First-principles data

Cr4BC (Fdd2, No. 43) | WC | density of electronic states g(E) within roughly 0.4 eV on either side of the Fermi level 0.779 states/eV per atom
AgGa2Se4 (I-4, No. 82), point defect Cd_Ga (site 2 of 2), 1 out of 10 | HSE (remark: doubtful: it relaxed to a cell whose proportions differ from the given one's by over 8%) | density of electronic states g(E) within roughly 0.4 eV on either side of the Fermi level 0.400 states/eV per atom